crystal, symmetry, case, functional, result
orthorhombic B₂Ru, -, "(100) face, 10.0 Å film", r2SCAN, average nearest-neighbor distance 1.898 Å; height difference between the highest and lowest nuclei in the film 8.467 Å; shortest interatomic distance d_min 1.710 Å
cubic PdSe₂, -, "(100) face, 6.2 Å film", PBE, average nearest-neighbor distance 2.490 Å; height difference between the highest and lowest nuclei in the film 4.836 Å; shortest interatomic distance d_min 2.461 Å
hexagonal Nb₂P₃Ta, P6̄m2, "(112̄0) face, 8.3 Å film", PBE, average nearest-neighbor distance 2.494 Å; height difference between the highest and lowest nuclei in the film 6.716 Å; shortest interatomic distance d_min 2.454 Å
orthorhombic C₃NbTa₂, Immm, "(001) face, 14.3 Å film", PBE, average nearest-neighbor distance 2.189 Å; height difference between the highest and lowest nuclei in the film 12.72 Å; shortest interatomic distance d_min 2.097 Å
TaAl, R-3m, "(10-10) surface, 5.9 Å film", PBE, average nearest-neighbor distance 2.743 Å; height difference between the highest and lowest nuclei in the film 4.550 Å; shortest interatomic distance d_min 2.725 Å
tetragonal ordered Mg₀.₇₅Zn₀.₂₅O, P4/mmm, "(110) face, 10.6 Å film", PBEsol, average nearest-neighbor distance 2.098 Å; height difference between the highest and lowest nuclei in the film 8.596 Å; shortest interatomic distance d_min 2.078 Å
Ca2InN, Cmcm, "(001) surface, 12.5 Å film", PBE, average nearest-neighbor distance 2.522 Å; height difference between the highest and lowest nuclei in the film 10.32 Å; shortest interatomic distance d_min 2.337 Å
rhombohedral Bi₂GeTe₄, R3̄m, "free-standing 2D crystal, 2 layers", rev-vdW-DF2, average nearest-neighbor distance 3.040 Å; vertical height h between the lowest and highest atoms 24.98 Å; average spacing between adjacent layers 13.93 Å
monoclinic CoP₂, P2₁/c, "(010) face, 8.3 Å film", PBE, average nearest-neighbor distance 2.172 Å; height difference between the highest and lowest nuclei in the film 7.069 Å; shortest interatomic distance d_min 2.112 Å
monoclinic Co₂NiSi₂V, P2₁/m, "(010) face, 5.3 Å film", PBEsol, average nearest-neighbor distance 2.283 Å; height difference between the highest and lowest nuclei in the film 3.908 Å; shortest interatomic distance d_min 2.250 Å
monoclinic ordered GaSe₀.₆₂₅S₀.₃₇₅, Cm, "free-standing 2D crystal, 1 layer", PBE+D3(BJ), average nearest-neighbor distance 2.412 Å; vertical height h between the lowest and highest atoms 4.918 Å; lattice constant a 3.716 Å; lattice parameter b 12.84 Å
rhombohedral Fe₆Ge₄Li, R3̄m, "(0001) face, 12.7 Å film", PBEsol, average nearest-neighbor distance 2.431 Å; height difference between the highest and lowest nuclei in the film 11.53 Å; shortest interatomic distance d_min 2.412 Å